| Formula | Symmetry | Functional | V/N [Å³ per atom] |
|---|---|---|---|
| La2AgNiO5 | P4/mbm | DFT-r2SCAN | 15 |